Simulation summary

Calculations on Ga substituting for Al in Ti4Al2CN [P-3m1] (1 in 8) with DFT (PBE) yield an electronic density of states near the Fermi level (within about 0.4 eV) of 0.434 states/eV per atom.